Computed values

PBEsol gives a 2D slab of GeSSe a vacuum work function of 5.66 eV.
LDA gives a sheet of Ge2Se3S (remark: doubtful) a vacuum work function of 5.74 eV.